bare Ru(0001) surface, ordered monolayer of the thiol C6H6S (R-SH → RS* + ½ H2, R = phenyl), molecular coverage 3.17 nm⁻², 1 per periodic cell by rev-vdW-DF2 (remark: this kind of calculation missed its lab check; such changes were mostly too negative) => work function difference (coated minus uncoated) -1.72 eV
hydroxylated α-Al2O3(0001), with 15.3 bridging OH per nm², ordered monolayer of the silanetriol C11H26O3Si (O-H* + R-Si(OH)3 → O-Si(OH)2R* + H2O, R = undecyl), 3.41 molecules per nm², 2 per cell by BEEF-vdW on rev-vdW-DF2 geometries (remark: this kind of calculation missed its lab check; such changes were mostly too negative; the silanes aren't cross-linked) => ΔΦ (vacuum level shift, no band bending) 1.50 eV
bare Cu(100), ordered monolayer of the carboxylic acid C3H6O2 (R-COOH → RCOO* + ½ H2, R = ethyl), 3.94 molecules per nm², 1 per cell by BEEF-vdW on rev-vdW-DF2 geometries (remark: this kind of calculation missed its lab check; such changes were mostly too negative) => work function difference (coated minus uncoated) -0.89 eV
bare Mo(110) surface, ordered monolayer of the phosphonic acid C10H6F17O3P (R-PO(OH)2 → RPO3H* + ½ H2, R = 1H,1H,2H,2H-perfluorodecyl), molecular coverage 2.38 nm⁻², 1 per periodic cell by optB88-vdW on rev-vdW-DF2 geometries (remark: this kind of calculation missed its lab check; such changes were mostly too negative; noisy by about 0.05 eV) => work function difference (coated minus uncoated) -0.76 eV
bare (111)-oriented Cu$_{2}$O surface, ordered monolayer of the sulfonic acid C10H5F17O3S (R-SO3H → RSO3* + H*, R = 1H,1H,2H,2H-perfluorodecyl, H* on a surface anion), molecular coverage 3.23 nm⁻², 1 per periodic cell by optB88-vdW on rev-vdW-DF2 geometries (remark: this kind of calculation missed its lab check; such changes were mostly too negative; a non-stoichiometric surface may be more stable; includes a rearrangement of the surface) => ΔΦ (vacuum level shift, no band bending) 0.43 eV
bare wurtzite ZnO(10-10), ordered monolayer of the thiol C10H5F17S (R-SH → RS* + H*, R = 1H,1H,2H,2H-perfluorodecyl, H* on a surface anion), 1.99 molecules per nm², 1 per cell by r2SCAN+rVV10 on rev-vdW-DF2 geometries (remark: this kind of calculation missed its lab check; such changes were mostly too negative) => ΔΦ (vacuum level shift, no band bending) -0.26 eV
bare W(110) surface, ordered monolayer of the amine C12H27N (R-NH2 → RNH2*, R = dodecyl), molecular coverage 3.54 nm⁻², 1 per periodic cell by r2SCAN+rVV10 on rev-vdW-DF2 geometries (remark: this kind of calculation missed its lab check; such changes were mostly too negative) => work function difference (coated minus uncoated) -2.74 eV
clean (-111) surface of monoclinic HfO$_{2}$, ordered monolayer of the phosphonic acid C11H23O3P (R-PO(OH)2 → RPO3H* + H*, R = undec-10-enyl, H* on a surface anion), molecular coverage 4.58 nm⁻², 2 per periodic cell by BEEF-vdW on rev-vdW-DF2 geometries (remark: this kind of calculation missed its lab check; such changes were mostly too negative; a proton has passed between the heads, so the equation gives their average form) => ΔΦ (vacuum level shift, no band bending) -0.93 eV
bare Ta(110) surface, ordered monolayer of the thiol C10H5F17S (R-SH → RS* + ½ H2, R = 1H,1H,2H,2H-perfluorodecyl), molecular coverage 2.61 nm⁻², 1 per periodic cell by rev-vdW-DF2 (remark: this kind of calculation missed its lab check; such changes were mostly too negative) => work function difference (coated minus uncoated) -0.76 eV
α-cristobalite SiO2(101) with 4.9 single silanols per nm², ordered monolayer of the silanetriol C6H7F9O3Si (O-H* + R-Si(OH)3 → O-Si(OH)2R* + H2O, R = 1H,1H,2H,2H-perfluorohexyl), 2.45 molecules per nm², 1 per cell by r2SCAN+rVV10 on rev-vdW-DF2 geometries (remark: this kind of calculation missed its lab check; such changes were mostly too negative; the silanes aren't cross-linked) => ΔΦ (vacuum level shift, no band bending) 0.74 eV
clean (001) surface of monoclinic WO$_{3}$, ordered monolayer of the phosphonic acid C8H19O3P (R-PO(OH)2 → RPO3H* + H*, R = octyl, H* on a surface anion), molecular coverage 1.84 nm⁻², 1 per periodic cell by rev-vdW-DF2 (remark: this kind of calculation missed its lab check; such changes were mostly too negative; protons moved, so the layer isn't quite the equation's product) => ΔΦ (vacuum level shift, no band bending) -1.25 eV
H/Ge(100)-(2×1) (1 H on each dimer atom), ordered monolayer of the alkyne C10H18 (Ge-H* + R-C≡CH → Ge-CH=CHR*, R = octyl), molecular coverage 3.13 nm⁻², 1 per periodic cell by rev-vdW-DF2 (remark: this kind of calculation missed its lab check; such changes were mostly too negative) => ΔΦ (vacuum level shift, no band bending) -0.77 eV